Computed values

COOH on (111)-oriented iridium with a preadsorbed MeCp density of 1.9 × 10¹⁴ cm⁻², 1.61 nm² of surface per periodic cell / RPBE//rev-vdW-DF2 (remark: the same calculation in rev-vdW-DF2 missed its lab check on clean surfaces) / formation energy E_f with respect to gaseous H2O, CH4 and H2: 2.11 eV
gas-phase bond fission of SiFBrI yielding SiFBr + I / ωB97M-V//ωB97X-D3(BJ) (remark: not checked against measurements) / ΔE_diss(0 K): 1.10 eV
Al(N(CH3)3)* → Al* + N(CH3)3* on the Rh(111) surface / harmonic transition-state theory on rev-vdW-DF2 (remark: this method missed its lab check on barriers) / log₁₀ of the forward rate constant k_f (s⁻¹) at 200 °C: 2.1 / log₁₀ of the forward rate constant k_f (s⁻¹) at 300 °C: 4.1 / log₁₀ of the forward rate constant k_f (s⁻¹) at 400 °C: 5.5 / log10 of the site-normalized backward rate constant in s⁻¹ at unit coverages, 300 °C: 6.9
amorphous In-Ga oxide (In:Ga = 3:1), O atom (bonded to 4 In; 3.91 Å from the defect) at interstitial H (charge +1; as a hydroxyl; nearest metals In at 2.4 Å, Ga at 2.6 Å, In at 2.7 Å, In at 2.9 Å and Ga at 3.2 Å) / DFT-r2SCAN (remark: not checked against measurements; a learned potential made the glass; without the cell's charged background, about 0.2 eV higher per unit of positive charge; with the core hole its sign may differ) / initial-state oxygen 1s core-electron binding energy minus its mean value in the film without defects: 0.64 eV / initial-state chemical shift of the O 1s XPS binding energy from the same atom's defect-free value: 0.29 eV